Simulation summary

| formula | case | method | remark | result |
|---|---|---|---|---|
| a-SiO2 with a low mass density | one triplet O2 molecule, at one cell's bottleneck, in a ring of 8 Si and 8 O atoms, centred 2.37 Å from the nearest atom of the undisturbed glass, closest contact O to O 2.59 Å, at the transition state | r²SCAN+rVV10 | the glass is a bond-switching model; the search can miss sites where the gas takes an electron or reacts | net Bader charge on the molecule -0.03 e; molecular spin population as a fraction of that of the isolated molecule 0.99; bond length r of the molecule 1.226 angstrom; maximum atomic displacement of the glass 0.34 angstrom; distortion energy of the glass matrix 0.17 eV |
| p-OSG (SiCOH) with 2 CH3 per 3 Si (cell composition Si27C18O45H54) | one H2 molecule, at one cell's bottleneck, centred 1.94 Å from the nearest atom of the undisturbed glass, closest contact H to H 2.32 Å, at the transition state | r²SCAN+rVV10 | the glass is a bond-switching model; one of the path's saddles is unconfirmed, so the barrier may be too low | net Bader charge on the molecule 0.00 e; bond length r of the molecule 0.744 angstrom; maximum atomic displacement of the glass 0.52 angstrom; distortion energy of the glass matrix 0.03 eV |